First-principles data

Mn2OSe (Fdd2, #43)
functional: GGA-PBEsol
remark: doubtful: it relaxed to a cell whose proportions differ from the given one's by over 8%
calculated smallest direct gap: 1.046 eV